According to vdW-DF2, 1,3-dimethylimidazol-2-ylidene adsorbed on Ru(0001), with a full layer of H in fcc hollows (non-dissociative adsorption, θ = 0.99 nm⁻²) (remark: at best metastable, as a reacted form is lower in r2SCAN+rVV10) has a shortest bond from adsorbate C to surface Ru of 2.11 Å.